DFT results

[r2SCAN] C substituting for Si at the metastable form of the coincidence interface of Si-terminated NiSi2(111) with O-terminated α-quartz SiO2(0001), solute occupying an Si site 2.2 Å from the interface plane, one per 0.88 nm², surface cells matched 7:4, rotated by 19.1°, SiO2 strained 2.4% and 2.4% (remark: not checked against measurements; an idealized interface, with no sites tried inside the SiO2; the partner has distorted; the clean interface may be only metastable): segregation energy from its most stable form, off the lattice sites beside an empty Si site, in bulk NiSi2 (negative if bound) = -0.76 eV